Simulation summary

When nitrogen on the carbon site neighboring chlorine on the carbon site in 4H-CSi (No. 186) (4H polytype, charge -1, spin 1/2, on the hexagonal site of C and the hexagonal site of C, about C1 symmetry, nucleus: C with 4 Si at 1.88 to 1.89 Å, 4.42 Å from the atom with the most spin) is calculated with r2SCAN on HSE06 geometries (remark: in a test radical the isotropic part was over 25% off the all-electron value), the ¹³C isotropic hyperfine parameter a_iso is 24.0 MHz and the dipolar ¹³C hyperfine coupling constant T (A∥ = a_iso + 2T) is 1.45 MHz. We ran PBEsol on HSE06 geometries on a substitutional zirconium atom in C (No. 227) (charge -1, spin 1/2, about D2d symmetry, nucleus: C with 4 C at 1.54 to 1.55 Å, 4.37 Å from the atom with the most spin, mean of 8 alike) and found that its ¹³C isotropic hyperfine parameter a_iso is 8.55 MHz, its dipolar ¹³C hyperfine coupling constant T (A∥ = a_iso + 2T) is 0.42 MHz and its integrated spin magnetization in the atom's Voronoi volume is 0.005 electrons.